## C7H13CoN12 (space group P-1)
r²SCAN+rVV10 results
mean Bader charge (Co): 1.32 e
mean Bader charge (C): 0.23 e
mean Bader charge (N): -0.45 e
mean Bader charge (H): 0.19 e

## Mo2MgO4 (space group Cm)
r²SCAN+U results
mean Bader charge (Mg): 1.75 e
mean Bader charge (Mo): 1.89 e
mean Bader charge (O): -1.38 e

## Ga4PdSc (space group Cmcm)
DFT (r2SCAN) results
mean Bader charge (Sc): 1.54 e
mean Bader charge (Pd): -1.14 e
mean Bader charge (Ga): -0.10 e

## Cs2LiAuCl6 (space group I4/mmm)
r²SCAN+rVV10 results
mean Bader charge (Cs): 0.88 e
mean Bader charge (Li): 0.91 e
mean Bader charge (Au): 0.87 e
mean Bader charge (Cl): -0.59 e

## C8H10CuN8O6 (space group P-1)
r²SCAN+rVV10 results
mean Bader charge (Cu): 1.16 e
mean Bader charge (C): 0.71 e
mean Bader charge (O): -0.55 e
mean Bader charge (N): -0.76 e
mean Bader charge (H): 0.26 e

## Al11Cu9Ni4 (space group Cmmm)
DFT (r2SCAN) results
mean Bader charge (Ni): -2.27 e
mean Bader charge (Cu): -0.91 e
mean Bader charge (Al): 1.57 e

## MoCuO4-III
DFT (r2SCAN) results
mean Bader charge (Cu): 1.31 e
mean Bader charge (Mo): 2.81 e
mean Bader charge (O): -1.03 e

## In4PtPdNa2 (space group Amm2)
DFT (r2SCAN) results
mean Bader charge (Na): 0.81 e
mean Bader charge (Pd): -1.01 e
mean Bader charge (Pt): -1.37 e
mean Bader charge (In): 0.19 e

## V3Ga2C (space group P4132)
DFT (r2SCAN) results
mean Bader charge (V): 0.98 e
mean Bader charge (Ga): -0.57 e
mean Bader charge (C): -1.82 e

## L10 MnGa (space group P4/mmm)
DFT (r2SCAN) results
mean Bader charge (Mn): 0.33 e
mean Bader charge (Ga): -0.33 e

## C6H7IO3 (space group P21)
r²SCAN+rVV10 results
mean Bader charge (C): 0.29 e
mean Bader charge (H): 0.23 e
mean Bader charge (O): -1.20 e
mean Bader charge (I): 0.23 e

## CdRb2GeI6 (space group R-3)
r²SCAN+rVV10 results
mean Bader charge (Rb): 0.85 e
mean Bader charge (Cd): 0.89 e
mean Bader charge (Ge): 0.78 e
mean Bader charge (I): -0.56 e